formula	symmetry	case	theory	remark	result
otherwise Cl-covered Ge(001)-2×1	-	reaction SnH4(g) → SnH3* + H* (dissociative adsorption) at the two atoms of one dimer (bare Ge and bare Ge), 2.56 nm² cell	transition-state theory on rev-vdW-DF2//r2SCAN+rVV10	r2SCAN+rVV10 missed its lab check on barriers	log₁₀ of the first-order rate constant for reaction from the adsorbed state, in s⁻¹, at 300 °C 9.8; log₁₀ of the first-order rate constant for reaction from the adsorbed state, in s⁻¹, at 400 °C 10.2; log₁₀ of the first-order rate constant for reaction from the adsorbed state, in s⁻¹, at 500 °C 10.4
the (21-31) twin boundary in hcp Zr	-	-	DFT-PBEsol	the same calculation in r2SCAN missed its lab check; may depend on the cell's size; the boundary is a wide layer	excess energy of the grain boundary per unit area 0.588 J m⁻²
HZO	#7	nearest-neighbor W(Hf)–Al(Zr) pair, polar orthorhombic polymorph, (001) planes occupied alternately by hafnium and zirconium, defect with net charge -2, electron spin 3/2 and symmetry close to C1	r2SCAN on HSE06 geometries	-	integrated spin density summed over all Al sites 0.01 electrons; integrated spin density summed over all Hf sites 0.04 electrons; integrated spin density summed over all O sites 0.64 electrons; integrated spin density summed over all W sites 2.15 electrons; integrated spin density summed over all Zr sites 0.16 electrons
diffusion of the pair of substitutional Zr and a vacancy on Ru sites along the Σ3 (111)[11̄0] symmetric tilt grain boundary in CsCl-type RuAl	-	-	DFT-PBEsol	not checked against measurements; the defect's lowest form includes an antisite, and might come apart	E_segr vs the same defect in bulk RuAl (<0 = bound) -1.54 eV
N_O with added H near the a-HfO₂/a-In₃GaZn₂O₈ interface	-	depth in a-In₃GaZn₂O₈ = 6.4 Å, relative to interface 1	DFT-r2SCAN	one site in one model; includes a wider rearrangement of the stack; its depth differs with its charge; the passivant doesn't stay bonded at the defect; not checked against measurements	H binding energy relative to interstitial H 6.3 Å into a-In₃GaZn₂O₈, positive if bound, EF at the VBM of a-In₃GaZn₂O₈ -0.31 eV
α-quartz GeO2	P3121	vacancy of O next to interstitial H, charge +1, C1 symmetry, atom: the defect's H, with 1 O as neighbours	DFT-r2SCAN	-	highest single-atom vibrational wavenumber with all other atoms frozen 3108 1/cm; second-highest vibrational wavenumber from the single-atom partial Hessian (all other atoms frozen) 1221 1/cm; single-atom vibrational frequency in the softest direction with all other atoms frozen 702 1/cm
reaction CoCp2(g) + 10 H2O2(g) → Co(s) + 10 CO2(g) + 15 H2(g)	-	-	ωB97M(2) with measured sublimation enthalpies	the same calculation in ωB97M-V missed its lab check	change in enthalpy on reaction, ΔH, at 298 K -28.77 eV
*CH₂CO → *CH₂C + *O over Ir(100)	-	-	rev-vdW-DF2	not checked against measurements	reaction energy with each species adsorbed separately 0.18 eV
interstitial Cl in amorphous In-Ga oxide (In:Ga = 1:5)	-	-	HSE06 (relaxed in HSE06)	a learned potential made the glass; not checked against measurements; a lower hop is often missed; one hop doesn't show how mobile it is	standard deviation over sites of the lowest single-hop barrier for Cl migration, charge -1 0.72 eV
gallium arsenide	-	nearest-neighbor Si(Ga)–N(As) pair, charge -1, Cs symmetry, local vibrational mode: the highest of 5, shared by the defect's Si and N	PBEsol at r2SCAN's lattice	-	harmonic mode frequency ω (64-site supercell, Brillouin zone sampled at one point) 788 1/cm
gas-phase dissociative ionization e⁻ + Si(OMe)3(dmae) → Si(OMe)3 + dmae⁺ (rearranged) + 2 e⁻	-	dmae: 2-dimethylaminoethoxo	ωB97M-V//ωB97X-D3(BJ)	not checked against measurements	thermochemical reaction threshold ΔE(0 K) 10.10 eV
α-gallium oxide	-	Mgᵢ, charge state +2	r2SCAN + T-matrix	not checked against measurements; the defect's scattering is probably a little low; a charged defect's resonance can depend on the cell's size	first (lowest) phonon-scattering resonance frequency, from phase shifts, whether sharp or broad 4.0 THz
an O vacancy with added 2 H near the interface of SiO2 on the polar faces of GaN	-	0.7 Å into the amorphous SiO2 from interface 1, the Ga face, (0001), of GaN against SiO2	DFT-r2SCAN	one site in one model; not checked against measurements	binding energy (positive if bound) relative to 2 separate atoms of interstitial H 3.9 Å into the amorphous SiO2 (Fermi level at the VBM of GaN) -3.11 eV; binding energy (positive if bound) relative to 2 separate atoms of interstitial H 3.9 Å into the amorphous SiO2 (Fermi level at mid-gap of GaN) -0.76 eV; binding energy (positive if bound) relative to 2 separate atoms of interstitial H 3.9 Å into the amorphous SiO2 (Fermi level at the CBM of GaN) 1.53 eV
amorphous indium gallium zinc oxide with an atomic ratio of In:Ga:Zn = 5:1:3	-	In atom (bonded to 5 O; 2.56 Å from the defect) at interstitial H (charge +1; as a hydroxyl; nearest metals In at 2.5 Å, In at 2.6 Å, Zn at 2.6 Å, In at 2.7 Å and Zn at 2.7 Å)	HSE06 on r2SCAN geometries	such values missed their lab check, which had only other elements; a learned potential made the glass	¹¹⁵In NMR quadrupolar coupling parameter C_Q 255 MHz
amorphous In-Ga-Zn oxide (In:Ga:Zn = 4:1:1)	-	O atom (bonded to 3 Ga; to 1 In and 3 Ga without the defect; 2.68 Å from the defect) at interstitial H (charge -1; as a hydroxyl; nearest metals In at 2.6 Å, In at 2.7 Å, In at 2.7 Å, In at 2.7 Å and In at 2.7 Å)	LAK on r2SCAN geometries	such values missed their lab check; a learned potential made the glass; the structure isn't a minimum in HSE06; it may ionize in a larger cell; metals trap two of the electrons, and in HSE06 such forms are almost never as stable as charge +1	¹⁷O quadrupolar coupling constant C_Q 4.07 MHz
fluorinated monoclinic HfO2(001), with 7.6 bridging F per nm²	-	F atom (in C5HF6O2; bonded to C; F-C 1.32 Å; one of 2 alike) of reacted hexafluoroacetylacetone (enol) (split into C5HF6O2 (on Hf) and H (on O)), coverage 0.95 per nm²	r2SCAN on r2SCAN+rVV10 geometries	one of several forms of this termination; the surface is metastable, as it has a lower form; other products may be lower	Bader effective charge of fluorine in the ground state -0.65 e; net Bader charge of the core-ionized fluorine atom, core-hole charge included 0.08 e; Bader electron gain ΔN of the adsorbate in response to core ionization (overestimates the transferred charge) 0.09; difference between the highest and lowest initial-state F 1s shifts of like atoms 0.10 eV